Calculated properties

Within DFT (PBE), GaZrRh$_2$ (space group I4/mmm) is found to have a bulk modulus of 181 GPa.
Within r2SCAN meta-GGA, InPt$_2$Lu (space group C2/m) is found to have a bulk modulus of 140 GPa.
Within r2SCAN meta-GGA, CdTlICl$_2$ (space group Pnma) is found to have a bulk modulus of 22 GPa.
Within r2SCAN meta-GGA, CuNiTi$_4$ (space group P4/mmm) is found to have a bulk modulus of 142 GPa.
PtIrThSi$_2$ (space group P4/nmm) was studied in r2SCAN meta-GGA, where its bulk modulus equals 188 GPa.
Na3Gd3Hg2O8 (space group C2/m) was studied in r2SCAN meta-GGA, where its bulk modulus equals 58 GPa.
Nb$_3$N$_5$ (space group Pnma) was studied in r2SCAN meta-GGA, where its bulk modulus equals 298 GPa.
BaH$_3$BO$_4$ (space group P6$_3$) was studied in r2SCAN+rVV10, where its bulk modulus equals 59 GPa.
Within r2SCAN meta-GGA, Co$_3$YB$_2$ (space group P6/mmm) (ISPIN = 1) is found to have a bulk modulus of 221 GPa.
In$_5$Ag$_8$Mg$_3$ (space group Pm$\bar{3}$m) (ISPIN = 1) was studied in r2SCAN meta-GGA, where its bulk modulus equals 77 GPa.
GaCuSiSe$_4$ (space group I$\bar{4}$) was studied in r2SCAN+rVV10, where its bulk modulus equals 48 GPa.
VTiCl$_2$F$_4$ (space group P1) was studied in r2SCAN+U, where its bulk modulus equals 38 GPa.